Calculated properties

Q: What does DFT (r2SCAN) give for orthorhombic FeNiP in Pnma?
A: The V/N is 11 Å³/atom.

Q: What does DFT (r2SCAN) give for the (210) surface of MgCdSeS in Pna21?
A: The surface energy per unit area is 0.5 J/m2.

Q: What does DFT (r2SCAN) give for monoclinic Cu2AlSe3 in Cc?
A: The formation energy per atom is -0.6 eV atom⁻¹.

Q: What does r²SCAN+rVV10, harmonic give for tetragonal AuSn3 in I-42m?
A: The lowest optical phonon frequency ω_opt(Γ) in r2SCAN (< 0 if imaginary) is 25 cm-1, the highest Γ-point phonon frequency without LO-TO splitting (r2SCAN) is 160 cm-1, the lowest phonon frequency at cell-doubling wave vectors from r2SCAN (negative values denote imaginary modes) is -14 cm-1 and the max. phonon freq. (r2SCAN) is 166 cm-1.

Task: estimate the DFT (r2SCAN) result for K2Cd2O3 in P21/c.
Answer: calculated bandgap energy 1.1 eV

Q: What does r²SCAN+U give for cubic Ca2Fe2O7 in Fd-3m?
A: The net magnetization is 0.5 Bohr magnetons per atom.

Task: estimate the r²SCAN+rVV10 result for the (131) surface plane of orthorhombic Ba2La2Se5 in Cmcm.
Answer: surface energy per unit area 0.6 J/m2

Q: What does r²SCAN+rVV10 give for trigonal Ca2In2S5 in P-3m1?
A: The shear elastic modulus is 17 GPa and the Young's modulus (Y) is 46 GPa.

Q: What does hybrid DFT (HSE06) give for rhombohedral Sr2CuO2Cl in R-3m?
A: The calculated bandgap energy is 4.2 eV.

Task: estimate the DFT (r2SCAN) result for tetragonal WAl in P4/nmm.
Answer: formation energy per atom -0.1 eV atom⁻¹

Task: estimate the r²SCAN+rVV10 result for orthorhombic ZrAsS in Immm.
Answer: bulk modulus K 111 GPa

Q: What does hybrid DFT (HSE06) give for triclinic SrCa11(O2)6F12 in P1?
A: The calculated E_g (with SOC) is 5.74 eV.

Q: What does HSEsol give for Al4SbAs3 in P-43m?
A: The formation energy per atom is -0.5 eV atom⁻¹.

Task: estimate the DFT (r2SCAN) result for the (112) surface of Pd8Au3 in C2/m.
Answer: workfunction 5.3 eV

Q: What does r²SCAN+rVV10 give for the (001) surface plane of tetragonal La4Bi2O in I4/mmm?
A: The workfunction is 2.2 eV.

Task: estimate the r²SCAN+rVV10 result for the (0001) surface plane of 1T-CoTe2 (no spin).
Answer: surface energy per unit area 0.3 J/m2

Task: estimate the DFT (r2SCAN) result for monoclinic Sr2TiRuO6 in C2/m.
Answer: V/N 12 Å³/atom

Task: estimate the DFT (r2SCAN) result for rhombohedral Y3MoO6 in R-3.
Answer: formation energy per atom -3.3 eV atom⁻¹

Task: estimate the DFT (r2SCAN) result for the (411) surface plane of cubic BaZrO3 (remark: may be polar).
Answer: surface energy per unit area 1.9 J/m2

Task: estimate the r²SCAN+rVV10 result for orthorhombic RbBiCdTe3 in Cmcm.
Answer: net magnetization 0.0 Bohr magnetons per atom

Task: estimate the G₀W₀@r²SCAN result for rhombohedral CsCd(NO2)3 in R3 (start: r²SCAN).
Answer: G0W0-corrected r2SCAN minimum direct band gap 5.68 eV and lowest direct bandgap relative to the fundamental bandgap (one-shot GW from r2SCAN) 0.02 eV

Task: estimate the DFT (r2SCAN) result for trigonal Mg2Pd3Sb in P-3m1.
Answer: formation energy per atom -0.7 eV atom⁻¹

Task: estimate the the study of a defect (r²SCAN+rVV10, against HSE06's band edges) result for Ag on the Cd site (Ag_{Cd}) in orthorhombic ordered CdTe0.75Se0.25 in Pmm2.
Answer: formation energy of the defect with the Fermi level at mid-gap, under growth conditions that favour it 0.45 eV

Task: estimate the r²SCAN+rVV10 result for the (101) surface of Sc2SbSe in Pmmn.
Answer: workfunction 4.3 eV